Computed values

| Crystal | Case | Theory | Remark | Mean in-plane stress, positive in tension [N/m] |
|---|---|---|---|---|
| SnSe (tin selenide) | 2D sheet, +3% biaxial strain in its plane | r2SCAN | doubtful: it relaxed to a cell whose proportions differ from the given one's by over 8% | 1.094 |